Q: What does r²SCAN+rVV10 give for a single W adatom on the Ta(110) surface whose outermost layer is one-quarter Au (remark: the added element's arrangement is assumed)?
A: The shortest interatomic distance to Ta at the equilibrium adsorption site (lowest in energy) is 2.46 Å, the elevation above the unadsorbed surface's outermost atom at the energetically lowest site is 1.44 Å, the atoms-in-molecules (AIM) charge at the lowest-energy site is -0.38 e and the abs(m_s) of the adatom from Hirshfeld partitioning, lowest-energy adsorption site is 0.00 μB.

Q: What does rev-vdW-DF2 give for a single Sb adatom on bare cubic TaN(100), distorted (remark: a soft, vacancy-free slab, unlike the real crystal)?
A: The shortest distance to an Ta atom at the transition state of the lowest-barrier hop is 2.89 Å, the height h at the TS of the most favorable hop, above the top atom of the clean surface is 2.09 Å, the Bader charge at the transition state for the most favourable hop is -0.41 e and the size of the adatom's Hirshfeld spin moment at the activated state of the easiest hop is 0.00 μB.